## hydroxylated monoclinic HfO2(-111), with 2.3 terminal OH, 2.3 bridging OH and 2.3 H2O per nm², recoil ejection of OH from the surface, single 8.088 eV recoil event, entire OH fragment knocked perpendicularly away from the surface, initially held by 1 O–Hf bond with its O atom 0.56 Å lower than the highest atom, lateral cell area 1.31 nm², 0 K
r²SCAN molecular dynamics results
remark: the fragment may still share charge with the slab where its flight was stopped
force pulling the OH fragment back toward the surface at 5.74 fs: 2.53 eV/Å
force pulling the OH fragment back toward the surface at 11.95 fs: 2.21 eV/Å
force pulling the OH fragment back toward the surface at 17.64 fs: 1.67 eV/Å
force pulling the OH fragment back toward the surface at 25 fs: 1.35 eV/Å
force pulling the OH fragment back toward the surface at 32.88 fs: 1.27 eV/Å
force pulling the OH fragment back toward the surface at 41.33 fs: 1.08 eV/Å